DFT results

Hg$_{2}$Zn$_{3}$CdS$_{5}$Se in Cm by HSE06 hybrid DFT => shortest distance from Hg to its first shell of neighbours 2.526 Å, longest distance from Hg to its first shell of neighbours 2.625 Å
Sr2HgO2Cl2 in C2/m, +1% biaxial strain in the (001) plane, other dimensions held by r2SCAN meta-GGA (remark: doubtful: two programs disagree under PBEsol) => shortest distance from Hg to its first shell of neighbours 1.992 Å, longest distance from Hg to its first shell of neighbours 1.992 Å
HgZnMgO$_{3}$ in P2/m, ε = +2% along [001], all other strain components zero by r2SCAN meta-GGA (remark: doubtful: two programs disagree under PBEsol) => shortest distance from Hg to its first shell of neighbours 2.002 Å, longest distance from Hg to its first shell of neighbours 2.002 Å